DFT results

When an intermediate of the gas-phase ligand exchange MgCp2 + AlH3 → MgHCp + AlH2Cp (singlet state, after bond formation but before bond cleavage) is calculated with ωB97X-D3(BJ), the d(Mg–C) for the bond broken by the reaction is 2.36 Å, the magnesium-carbon bond order from Mayer analysis for the bond that the reaction breaks is 0.74, the d(Al–H) for the bond broken by the reaction is 1.65 Å, the aluminum-hydrogen bond order from Mayer analysis for the bond that the reaction breaks is 0.53, the Mg–H distance (bond formed in the reaction) is 1.80 Å and the Mayer bond order of the Mg–H bond formed in the reaction is 0.41.